DFT results

post-perovskite calcium metastannate
functional: SevenNet-0+D3(BJ) (machine-learned potential)
ΔH$_f$: -2.41 eV atom⁻¹